First-principles data

bare (10$\bar{1}$0) facet of hexagonal wurtzite ZnO, surface Zn atom (bonded to 2 O, and to 2 F of the adsorbate; 0.1 Å below the adsorbate-free surface's top heavy atom) beside reacted MoF6 (split into F5MoO (with O from the slab, on Zn) and F (on Zn)), 0.75 nm⁻² coverage by r2SCAN ΔSCF on r2SCAN+rVV10 geometries (remark: its lab check passed, but had no case like this; other products may be lower) → Zn 2p3/2 binding energy shift relative to the substrate peak 0.94 eV, initial-state component of the Zn 2p3/2 binding energy shift with respect to the substrate line 0.50 eV, final-state contribution to the Zn 2p3/2 core-level shift relative to the substrate peak 0.44 eV